## β-Si3N4(0001) with 6.0 NH2 and 6.0 NH per nm², reaction N-ZrCl3* + NH3 + NH3 → N-ZrCl2(NH2)* + NH3·HCl (co-reactant's ligand exchange; following N-H* + ZrCl4 → N-ZrCl3* + HCl; the grafted Zr is bonded to one N and three NH2 of the surface), 1.50 nm² cell
RPBE//r²SCAN+rVV10 results
remark: not checked against measurements
coadsorption energy of the two molecules prior to reaction (negative when bound): -0.39 eV
E_rxn with the gaseous product still adsorbed, relative to the separated reactants: 0.33 eV

## B-Ta2O5, point defect Co_i, Δμ_i = 0 for all elements, relative to the elemental phases
rev-vdW-DF2 with HSE06 band edges results
remark: a lower state may be missing; not checked against measurements
midgap formation energy: -0.21 eV
stable charge state q at midgap E_F: 3 e

## 4H-SiC (P6_3mc), Ga_Si-As_Si associate, 4H polytype, charge 0, on the Si site with 4 C at 1.88 to 1.89 Å and the Si site with 4 C at 1.89 to 1.90 Å, atom: Ga with 4 C at 1.99 to 2.01 Å, part of the defect
r2SCAN results
net Bader charge on Ga in the ground state: 1.26 e

## chlorine-passivated Si0.5Ge0.5(100)-2×1 surface (one Cl on each dimer atom), surface Si atom (bonded to Cl and Ge, and to 2 O of the adsorbate; 1.4 Å below the adsorbate-free surface's top heavy atom) beside reacted O2 (split into 2 × O (on Si)), 0.82 nm⁻² coverage
r²SCAN on r²SCAN+rVV10 geometries results
remark: one random arrangement of the alloy; other products may be lower
Si Bader charge (ground state): 2.48 e
Bader charge of Si with the core hole (hole charge included): 2.19 e

## W(CH3)(CH) adsorbed on W(110)
rev-vdW-DF2 results
shortest W_ads–W_surf distance: 2.48 Å
shortest interfacial C–W bond, adsorbate C to surface W: 2.17 Å
shortest interfacial H–W bond, adsorbate H to surface W: 2.15 Å
length of the longest W-C bond within the adsorbed species: 2.15 Å
length of the longest C-H bond within the adsorbed species: 1.14 Å

## m-ZrO2, point defect C_i, spin magnetic moments of 1 and 0 μB in charge states +3 and +2, respectively, metastable in charge state +3
HISS results
remark: one charge is never the lowest (negative U)
mass-weighted atomic displacement between the relaxed +3 and +2 charge states: 2.36 amu^½ Å
max. atomic displacement, +3/+2: 0.21 Å

## formation of CH3CH(CH3)O* and H* from CH3CH(CH3)OH* on the Mo(110) slab with EtCp preadsorbed at a surface density of 2.3 nm⁻², A = 1.75 nm²
harmonic transition-state theory on r²SCAN+rVV10//rev-vdW-DF2 results
remark: the same calculation in rev-vdW-DF2 missed its lab check on clean surfaces' barriers; any barrier to entering the layer is left out; may be too fast, as any rise to the separated fragments isn't counted
decadic logarithm of the reactive sticking coefficient at 300 °C in the absence of blocking by the layer: -0.1

## monoclinic HfO2 (P21/c), Ca on Hf's site next to interstitial Cu, charge -1, atom: O with 1 Cu at 1.97 Å, 2 Hf at 2.04 to 2.10 Å and 1 Ca at 2.30 Å, 2.0 Å from the defect
HSE06 ΔSCF on r²SCAN geometries results
remark: such values missed their lab check
O 1s binding energy shift with respect to the corresponding site in the pristine bulk: -0.36 eV
O 1s XPS chemical shift vs. the mean of all oxygen sites in the defect-free crystal: -0.61 eV